crystal & symmetry & theory & remark & highest Γ-point phonon frequency [1/cm] \\
\hline
AgH$_{4}$Rb$_{3}$ & Imm2 & PBEsol & without LO-TO splitting & 1376 \\
In2TeS & Ima2 & PET-OMat-S (machine-learned potential) & without LO-TO splitting & 283 \\
MgMoMn2B4 & Pmmm & SevenNet-l3i5 (machine-learned potential) & without LO-TO splitting & 787 \\
As$_{2}$FeNb$_{4}$Zr$_{2}$ & Amm2 & SevenNet-0 (machine-learned potential) & without LO-TO splitting & 213 \\